| compound | case | theory | remark | result |
|---|---|---|---|---|
| pair of neutral O and Nb atoms in vacuum | state: lowest found, energy reference: free atoms | scalar-relativistic MP2 | not checked against measurements | V(r = 0.7 Å) 215.4 eV; V(r = 0.8 Å) 118.6 eV; V(r = 0.9 Å) 64.30 eV; V(r = 1 Å) 33.75 eV; V(r = 1.1 Å) 16.03 eV; V(r = 1.2 Å) 5.361 eV |
| an isolated pair of neutral B and Au atoms | lowest electronic state found, relative to the separate atoms | scalar-relativistic Hartree-Fock | not checked against measurements | V(r = 1.1 Å) 26.32 eV; V(r = 1.2 Å) 15.57 eV; V(r = 1.3 Å) 8.920 eV; V(r = 1.4 Å) 4.765 eV; V(r = 1.5 Å) 2.175 eV; V(r = 1.6 Å) 0.581 eV |
| isolated neutral B–B diatomic system | state: lowest found, energy reference: free atoms | scalar-relativistic PBE0 | not checked against measurements | V(r = 0.6 Å) 52.07 eV; V(r = 0.7 Å) 34.14 eV; V(r = 0.8 Å) 22.06 eV; V(r = 0.9 Å) 13.49 eV; V(r = 1 Å) 7.525 eV; V(r = 1.1 Å) 2.525 eV |
| pair of neutral S and Ag atoms in vacuum | state: lowest found, energy reference: free atoms | scalar-relativistic CCSD(T) | not checked against measurements | V(r = 2 Å) -1.499 eV; V(r = 2.2 Å) -2.087 eV |
| pair of neutral Ar and Ba atoms in vacuum | state: lowest found, energy reference: free atoms | scalar-relativistic Hartree-Fock | not checked against measurements | V(r = 2 Å) 8.152 eV; V(r = 2.2 Å) 4.394 eV; V(r = 2.4 Å) 2.391 eV; V(r = 2.6 Å) 1.349 eV; V(r = 2.8 Å) 0.816 eV; V(r = 3 Å) 0.541 eV |
| an isolated pair of neutral V and Se atoms | lowest electronic state found, relative to the separate atoms | scalar-relativistic MP2 | not checked against measurements | V(r = 1.6 Å) 3.715 eV; V(r = 1.8 Å) -1.434 eV; V(r = 2 Å) -3.118 eV |
| an isolated pair of neutral H and Al atoms | lowest electronic state found, relative to the separate atoms | scalar-relativistic CCSD(T) | not checked against measurements | V(r = 1.2 Å) -1.185 eV; V(r = 1.3 Å) -2.171 eV |
| pair of neutral V and Cs atoms in vacuum | state: lowest found, energy reference: free atoms | scalar-relativistic r²SCAN | not checked against measurements | V(r = 0.3 Å) 7973.6 eV; V(r = 0.35 Å) 5394.8 eV; V(r = 0.4 Å) 3806.2 eV; V(r = 0.45 Å) 2760.9 eV; V(r = 0.5 Å) 2011.3 eV; V(r = 0.6 Å) 1095.9 eV |
| pair of neutral Ti and Bi atoms in vacuum | state: lowest found, energy reference: free atoms | scalar-relativistic r²SCAN | not checked against measurements; r2SCAN's free Ti atom has a configuration that isn't the lowest in CCSD(T); lacks spin-orbit coupling, which matters here | V(r = 1.8 Å) 6.982 eV; V(r = 2 Å) 1.913 eV; V(r = 2.2 Å) -0.505 eV; V(r = 2.4 Å) -1.506 eV |
| pair of neutral Ge and Os atoms in vacuum | state: lowest found, energy reference: free atoms | scalar-relativistic Hartree-Fock | not checked against measurements; lacks spin-orbit coupling, which matters here | V(r = 1 Å) 186.7 eV; V(r = 1.1 Å) 119.0 eV; V(r = 1.2 Å) 76.74 eV; V(r = 1.3 Å) 49.43 eV; V(r = 1.4 Å) 31.64 eV; V(r = 1.5 Å) 19.78 eV |
| pair of neutral C and La atoms in vacuum | state: lowest found, energy reference: free atoms | scalar-relativistic CCSD(T) | not checked against measurements; less sure, as one determinant describes the pair poorly | V(r = 0.3 Å) 2557.9 eV; V(r = 1.1 Å) 34.27 eV |
| pair of neutral H and P atoms in vacuum | state: lowest found, energy reference: free atoms | scalar-relativistic r²SCAN | not checked against measurements | V(r = 0.05 Å) 3137.0 eV; V(r = 0.07 Å) 2019.5 eV; V(r = 0.1 Å) 1217.3 eV; V(r = 0.125 Å) 861.4 eV; V(r = 0.15 Å) 636.9 eV; V(r = 0.2 Å) 382.4 eV |
| pair of neutral Mo and Ta atoms in vacuum | state: lowest found, energy reference: free atoms | scalar-relativistic r²SCAN | not checked against measurements; lacks spin-orbit coupling, which matters here | V(r = 1.8 Å) -1.622 eV; V(r = 2 Å) -3.303 eV |
| pair of neutral Se and Lu atoms in vacuum | state: lowest found, energy reference: free atoms | scalar-relativistic MP2 | not checked against measurements | V(r = 2 Å) -2.615 eV; V(r = 2.2 Å) -4.343 eV |
| an isolated pair of neutral Pd and Hg atoms | lowest electronic state found, relative to the separate atoms | scalar-relativistic ωB97M-V | not checked against measurements | V(r = 0.4 Å) 8198.3 eV; V(r = 0.45 Å) 5710.2 eV; V(r = 0.5 Å) 4099.5 eV; V(r = 0.6 Å) 2266.1 eV; V(r = 0.7 Å) 1306.2 eV; V(r = 0.8 Å) 768.5 eV |
| an isolated pair of neutral O and Ir atoms | lowest electronic state found, relative to the separate atoms | scalar-relativistic r²SCAN | not checked against measurements | V(r = 0.2 Å) 9606.0 eV; V(r = 0.25 Å) 5914.9 eV; V(r = 0.3 Å) 3831.7 eV; V(r = 0.35 Å) 2554.8 eV; V(r = 0.4 Å) 1764.6 eV; V(r = 0.45 Å) 1257.2 eV |